{"formula": "tetragonal SrFe4Al8", "sg": "I4/mmm, No. 139", "xc": "r2SCAN + SOC", "orbital moments (spins along c, Sr) [μB]": -0.004, "orbital moments (spins along c, Fe) [μB]": 0.065, "orbital moments (spins along a, Fe) [μB]": 0.054}
{"formula": "rhombohedral VS2 (vanadium(IV) sulfide)", "sg": "R-3m, No. 166", "xc": "r2SCAN + SOC", "orbital moments (spins along c, S) [μB]": 0.001, "orbital moments (spins along a, S) [μB]": 0.002}
{"formula": "monoclinic FeNi2Pt8", "sg": "C2/m, No. 12", "xc": "r2SCAN + SOC", "orbital moments (spins along [−0.12 0 1], Fe) [μB]": 0.071, "orbital moments (spins along [−0.12 0 1], Ni) [μB]": 0.023, "orbital moments (spins along [0.87 0 1], Fe) [μB]": 0.069, "orbital moments (spins along [0.87 0 1], Ni) [μB]": 0.033}
{"formula": "tetragonal Mn2NiPd5", "sg": "I4/mmm, No. 139", "xc": "r2SCAN + SOC", "orbital moments (spins along c, Mn) [μB]": 0.012, "orbital moments (spins along a, Mn) [μB]": 0.011}
{"formula": "cubic BaLaFeTiO6", "sg": "F-43m, No. 216", "xc": "r2SCAN + SOC", "orbital moments (spins along [1 −1 1], Fe) [μB]": 0.016, "orbital moments (spins along [110], Fe) [μB]": 0.016}
{"formula": "orthorhombic Ni14RhGe", "sg": "Amm2, No. 38", "xc": "r2SCAN + SOC", "orbital moments (spins along b, Rh) [μB]": 0.030, "orbital moments (spins along c, Rh) [μB]": 0.020}
{"formula": "monoclinic FePt3Zn", "sg": "C2/c, No. 15", "xc": "r2SCAN + SOC", "orbital moments (spins along b, Fe) [μB]": 0.083, "orbital moments (spins along [1 0 0.53], Fe) [μB]": 0.053}
{"formula": "tetragonal HfMnGe", "sg": "I4/mmm, No. 139", "xc": "r2SCAN + SOC", "orbital moments (spins along c, Mn) [μB]": -0.005}